Calculated properties

| Crystal | Symmetry | Functional | Remark | Result | measured |
|---|---|---|---|---|---|
| LaNiGe | I41md | r²SCAN | - | volume-specific absorption cross-section σ_abs/V of a small sphere in H₂O (400–700 nm) 21 μm²/μm³; volume-specific absorption cross-section σ_abs/V of a small sphere in H₂O (700–1350 nm) 5.8 μm²/μm³ | - |
| LaSc₇ | Fm-3m | r²SCAN | - | computed VBM–CBM gap 0.00 eV | - |
| α-nickel molybdate | C2/m | r2SCAN+U | - | average Bader charge of Ni 1.42 e; average Bader charge of Mo 2.84 e; average Bader charge of O -1.07 e | - |
| BiSbTe₃ | R3m | HSE06 with spin–orbit coupling | - | hole effective mass along the heaviest direction 0.26 m₀; effective hole mass for density of states calculations 0.31 m₀; effective valence band density of states (300 K) 4.3e+18 per cm³ | BiSbTe3 (R-3m): hole mass = 0.14 m_e (single crystal, cyclotron mass, field normal to sample surface, p-type metallic sample, Shubnikov-de Haas oscillations) |
| Sr₂MgTaO₆ | Fm-3m | r²SCAN | - | N_4d(EF) of Sr in states/(eV·Sr atom) 0.033; N_5d(EF) of Ta in states/(eV·Ta atom) 0.007; N_2p(EF) of O in states/(eV·O atom) 0.53 | - |
| CaMgRh | Pnma | r²SCAN | - | modulus of elasticity in shear 30.2 GPa; E 78.1 GPa; Poisson ratio 0.29; ρ 4.41 g/cm3; bulk modulus (K) 62.5 GPa; universal anisotropy index (5G_V/GR + KV/KR − 6) 0.44 | - |
| CaCu₃Sn₂ | C2/m | r²SCAN | - | avg. Bader vol. (Ca) 15.5 Å^3; avg. Bader vol. (Cu) 15.6 Å^3; avg. Bader vol. (Sn) 28.8 Å^3 | - |
| La₂Ir₄Ga₃Ge | P-4m2 | r²SCAN | - | g(EF) 0.53 per eV per atom | - |
| BaIn₂Si₃O₁₀ | P2₁/m | r²SCAN | - | number of 5p electrons per barium atom in filled states 5.9; mean energy of the filled barium 5p states measured from the valence band edge -10.05 eV; number of 5s electrons per indium atom in filled states 0.5; mean energy of the filled indium 5s states measured from the valence band edge -5.23 eV; number of 5p electrons per indium atom in filled states 0.7; mean energy of the filled indium 5p states measured from the valence band edge -3.53 eV | - |
| Ce₂HoYN₄ | P2/m | r²SCAN | - | formation energy from the elements -1.83 eV/atom | - |
| KAuPSeS₂ | C2/m | r2SCAN+rVV10 | - | average electron effective mass 0.34 m₀ | - |
| Fr₂FeCl₆ | Fm-3m | r2SCAN+U+rVV10 | - | V/N 29.8 Å³ per atom | - |
| YRhNpO₆ | P-31c | r²SCAN | - | site-resolved magnetic moment (Np) 1.07 μ_B; site-resolved magnetic moment (O) -0.05 μ_B | - |
| C₂H₅FeN₂O₃S | C2/c | r2SCAN+rVV10 | - | electron effective mass along the c axis 11 m₀; electron effective mass along the b axis 22 m₀ | - |
| HgBeO2 | I-42d | r²SCAN | - | principal component of the electric field gradient at the beryllium site -0.046 ×10²¹ V/m²; asymmetry parameter of the electric field gradient at Be 0.00; Be NQCC (absolute value) 0.059 MHz; maximum beryllium nuclear quadrupole resonance (NQR) frequency 0.029 MHz; principal component of the electric field gradient at the oxygen site -3.14 ×10²¹ V/m²; asymmetry parameter of the electric field gradient at O 0.91 | - |
| BaCuGe | Pnma | r²SCAN | - | average Bader charge of Ba 1.25 e; average Bader charge of Cu -0.28 e; average Bader charge of Ge -0.97 e | - |
| RbNaNbCl₆ | P-31c | r2SCAN+rVV10 shifted to the HSE06 gap | - | n(0) 1.73; electronic dielectric constant 2.98; refractive index at a wavelength of 589 nm 1.69; long-wavelength birefringence 0.033; double refraction for 589 nm light 0.084; direct optical absorption onset E_onset at 1 μm⁻¹ 1.73 eV | - |
| NiPdO3 | C2/c | r2SCAN+U | elastically unstable | C46 9.1 GPa | - |
| Co₂TiGe | Fm-3m | r²SCAN | - | g(EF) 0.20 per eV per atom | - |
| RbNaTcCl₆ | P-31c | r2SCAN+rVV10 | - | nearest-neighbour Tc–Cl distance 2.36 Å; nearest-neighbour Na–Cl distance 2.75 Å; nearest-neighbour Rb–Cl distance 3.22 Å | - |
| MnThBr6 | P-31m | r2SCAN+U+rVV10 | - | absolute local spin moment on Mn including SOC 4.55 μ_B | - |
| Sc₂MoAl₃ | R-3m | r²SCAN | - | (ρλ)_max (worst transport axis) 21.4 ×10⁻¹⁶ Ω m² | - |
| Mg₂PH | R-3m | r2SCAN shifted to the HSE06 gap | - | direct optical absorption onset E_onset at 1 μm⁻¹ 3.62 eV; computed absorption threshold measured from the band-gap energy 0.94 eV; direct optical absorption onset E_onset at 10 μm⁻¹ 4.02 eV; direct optical absorption coefficient α at λ = 589 nm 0.00 per μm; ideal solar cell efficiency η (thickness L = 0.5 μm, direct absorption) 0.6 % | - |
| Ti₃NbV₈ | R3m | r²SCAN | - | N_3d(EF) of Ti in states/(eV·Ti atom) 1.75; N_4d(EF) of Nb in states/(eV·Nb atom) 0.80; N_3d(EF) of V in states/(eV·V atom) 1.47 | - |